Computed values

Calculations on oxygen-site nitrogen (NO) in bixbyite indium oxide (q = -1, no scattering by free electrons or holes) with r2SCAN + T-matrix and Boltzmann transport (remark: this method missed its lab check on dopants that give free carriers; the defect's scattering is probably a little low) yield a threshold defect concentration (lowering the lattice thermal conductivity at 300 K by 10%) of 7.6e+20 cm⁻³.